Simulation summary

| formula | space group | theory | wavelength of the reflectance dip [nm] | reflectance at the dip [%] |
|---|---|---|---|---|
| tetragonal Mg5AuIn | P4/mmm | DFT (r2SCAN) | 540 | 68 |
| Sr2NiAuSn4 | Amm2 | DFT (r2SCAN) | 540 | 45 |